First-principles data

Calculations on the (110) surface plane of Pt-Ni-Cu compound PtNiCu3 (space group Imm2, orthorhombic) (8.4 Å thick) with LDA yield a density of states within about 0.2 eV of the Fermi energy of 0.775 states/eV per atom. Calculations on a film with its surfaces parallel to the (010) planes of Y-Pt-In compound YPt2In (thickness: approx. 9 Å, indexing: ordered cell, substitution: Cd for outermost In) with HISS yield a density of states within about 0.2 eV of the Fermi energy of 0.411 states/eV per atom. With r²SCAN, we obtain for the (010) surface of CoPt2Ni3 (space group Cm) (5.3 Å film) a density of states within about 0.2 eV of the Fermi energy of 0.814 states/eV per atom, a spin polarization P close to the Fermi level of -51.66 % and a largest local magnetic moment (spin contribution) of 2.227 Bohr magnetons. With GGA-PBEsol, we obtain for the (110) surface plane of Zr-Ti-Ni compound Zr2TiNi (space group P4mm, tetragonal) (4.4 Å thick) a density of states within about 0.2 eV of the Fermi energy of 1.257 states/eV per atom. Calculations on the (001) surface plane of CaAg4P2 (calcium silver phosphide) (space group P4_2/mnm, tetragonal) (8.2 Å thick) with v2-sregTM yield a density of states within about 0.2 eV of the Fermi energy of 0.324 states/eV per atom. With GGA-PBEsol, we obtain for a (001) film of NiAu (about 14 Å thick, with Ag for the outermost Au) a density of states within about 0.2 eV of the Fermi energy of 1.021 states/eV per atom, a spin polarization P close to the Fermi level of -56.06 % and a largest local magnetic moment (spin contribution) of 0.474 Bohr magnetons. With GGA-PBEsol, we obtain for the Co-Cu compound CoCu (space group R-3m, rhombohedral) a density of states within about 0.2 eV of the Fermi energy of 0.618 states/eV per atom, a mean carrier speed at the Fermi energy of 4.390 10⁵ m/s, a spin polarization P close to the Fermi level of -47.15 %, a GH of 88.71 GPa, a Hill Young's modulus EH of 232.2 GPa and a stiffness matrix element C11 of 372.6 GPa. With LDA, we obtain for the Zr-Mn-Zn compound Zr3Mn2Zn (space group P4/mmm, tetragonal) a density of states within about 0.2 eV of the Fermi energy of 1.060 states/eV per atom. With r2SCAN+rVV10, we obtain for the (11-20) surface plane of Co-Ag-Al compound Co2AgAl (space group P-6m2, hexagonal) (6.7 Å thick) a density of states within about 0.2 eV of the Fermi energy of 0.484 states/eV per atom, a spin polarization P close to the Fermi level of -30.91 % and a largest local magnetic moment (spin contribution) of 1.946 Bohr magnetons. With LDA, we obtain for the (110) surface plane of Ca-Mg compound Ca5Mg (space group P4/mmm, tetragonal) (11.1 Å thick) (remark: doubtful) a density of states within about 0.2 eV of the Fermi energy of 1.192 states/eV per atom. Calculations on the (10-11) surface plane of Mo3N2 (molybdenum nitride) (space group R-3m, rhombohedral) (4.9 Å thick) with GGA-PBEsol yield a density of states within about 0.2 eV of the Fermi energy of 0.557 states/eV per atom. With r2SCAN+D3(BJ)-ATM+SOC, we obtain for the Nb-V-Mo compound Nb4V2Mo3 (space group P-3m1, trigonal) a density of states within about 0.2 eV of the Fermi energy of 1.028 states/eV per atom. Calculations on the (100) surface plane of Mg-Ir-Al compound Mg2Ir2Al (space group Immm, orthorhombic) (7.8 Å thick) with optPBE-vdW yield a density of states within about 0.2 eV of the Fermi energy of 0.654 states/eV per atom. With optB88-vdW, we obtain for the (11-20) surface plane of Mg-Pd-Cu compound Mg6Pd2Cu (space group P-3m1, trigonal) (6.9 Å thick) a density of states within about 0.2 eV of the Fermi energy of 0.491 states/eV per atom. With GGA-PBEsol, we obtain for the (10-11) surface plane of Ti-Sn compound Ti7Sn4 (space group R-3m, rhombohedral) (14.3 Å thick) a density of states within about 0.2 eV of the Fermi energy of 1.047 states/eV per atom. Calculations on CrRu2 (space group P63/mmc) with MVS yield a density of states within about 0.2 eV of the Fermi energy of 0.763 states/eV per atom.